We ran r²SCAN on Sc$_{4}$PNS$_{2}$ in P2/m, #10 and found that its states at the Fermi level per eV per atom of its element (Sc 3d) is 0.58, its states at the Fermi level per eV per atom of its element (P 3p) is 0.066, its states at the Fermi level per eV per atom of its element (N 2p) is 0.045 and its states at the Fermi level per eV per atom of its element (S 3p) is 0.067.

When praseodymium bismuthide in Fm$\bar{3}$m, #225 is calculated with r2SCAN+rVV10, the states at the Fermi level per eV per atom of its element (Pr 5d) is 0.13, the states at the Fermi level per eV per atom of its element (Bi 6s) is 0.00 and the states at the Fermi level per eV per atom of its element (Bi 6p) is 0.097.

When BaZn$_{2}$ in C2/m, #12 is calculated with r²SCAN, the states at the Fermi level per eV per atom of its element (Ba 5d) is 0.74 and the states at the Fermi level per eV per atom of its element (Zn 3d) is 0.005.

We ran r²SCAN on LaYPt$_{2}$ in Amm2, #38 and found that its states at the Fermi level per eV per atom of its element (La 5d) is 0.75, its states at the Fermi level per eV per atom of its element (La 4f) is 0.086, its states at the Fermi level per eV per atom of its element (Y 4d) is 0.80 and its states at the Fermi level per eV per atom of its element (Pt 5d) is 0.11.